Simulation summary

Crystal  Functional  C-H distance in the transition state (breaking bond) [Å]  H-O distance in the transition state (forming bond) [Å]  Magnitude of the transition state's imaginary frequency (rigid slab) [cm-1]  Net Bader charge on the adsorbate in the transition state [e]  Zero-point correction to the forward barrier [eV]
the reaction Ru(CH3)Cp(CO)2* + O* → Ru(cyclo[CCHCHCHCH])(CH3)(CO)2* + OH* on Ru(0001)  rev-vdW-DF2  1.37  1.26  1256  -1.63  -0.15